Calculated properties

Ag3SeF (R3) was studied in DFT (r2SCAN), where its electron effective mass in the ab plane equals 0.58 m0 and its electron effective mass along [001] equals 0.37 m0.

Within DFT (r2SCAN), TlAg6F12 (R-3) is found to have an electron effective mass in the ab plane of 6.0 m0 and an electron effective mass along [001] of 12 m0.

LiGaAs2O7 (C2) was studied in DFT (r2SCAN), where its effective mass m_n* for electrons 21° away from the c axis equals 0.36 m0, its electron mass in a direction 21° away from the perpendicular to the b–c plane equals 0.41 m0 and its effective electron mass in the b direction equals 0.42 m0.

Within DFT (r2SCAN), SrZn2F6 (C2/m) is found to have a m_e* along a of 0.54 m0, an effective electron mass in the b direction of 0.55 m0 and an out-of-plane (⊥ ab) electron effective mass m* of 0.59 m0.

Within r²SCAN+rVV10, Gd2Te3 (Pnma) is found to have an effective electron mass in the b direction of 0.38 m0, an electron effective mass along [001] of 0.43 m0 and a m_e* along a of 0.53 m0.

Within r²SCAN+U, Li4FeTeO6 (C2) is found to have an electron mass 3° off the [101] direction of 0.56 m0, an effective electron mass in the b direction of 0.63 m0 and an electron mass 2° off the [10−1] direction of 0.74 m0.

Within r²SCAN+U+rVV10, LiNiCl4 (P-1) is found to have a conduction-band effective mass 16° off the ac-plane normal of 1.3 m0, an electron mass 6° off the [10−1] direction of 3.2 m0 and an electron mass 30° off the [101] direction of 23 m0.

RbCrCl3 (C2/c) was studied in r²SCAN+U+rVV10, where its effective electron mass in the b direction equals 3.5 m0 and its m_e* along a equals 5.3 m0.

BiScS3 (P21/m) was studied in r²SCAN+rVV10, where its m_e* at 21° from the ab-plane normal equals 0.38 m0, its effective electron mass in the b direction equals 0.58 m0 and its electron effective mass m_e* at 21° from a equals 3.6 m0.

Within DFT (r2SCAN), Li3InRh2O6 (C2/m) is found to have an electron mass 16° off the [101] direction of 1.2 m0, an effective electron mass in the b direction of 1.3 m0 and an electron mass 14° off the [10−1] direction of 3.0 m0.

ZnNiVO(PO4)2 (Pnma) was studied in r²SCAN+U, where its effective electron mass in the b direction equals 3.0 m0.

Within r²SCAN+rVV10, BaBi2US6 (R-3) is found to have an electron effective mass in the ab plane of 17 m0 and an electron effective mass along [001] of 11 m0.

Within r²SCAN+rVV10, starkeyite (MgSO4·4H2O) is found to have an effective electron mass in the b direction of 0.51 m0, an effective mass m_n* for electrons 14° away from the c axis of 0.52 m0 and an electron mass in a direction 14° away from the perpendicular to the b–c plane of 0.53 m0.

Within DFT (r2SCAN), TmMoO4F (P21/c) is found to have a m_e* along a of 2.6 m0, an out-of-plane (⊥ ab) electron effective mass m* of 3.5 m0 and an effective electron mass in the b direction of 16 m0.

SrSn4(PO4)6 (R-3) was studied in DFT (r2SCAN), where its electron effective mass in the ab plane equals 0.59 m0 and its electron effective mass along [001] equals 0.52 m0.

K2CuGeBr5 (Cmc21) was studied in r²SCAN+rVV10, where its m_e* along a equals 0.27 m0 and its electron effective mass along [001] equals 1.6 m0.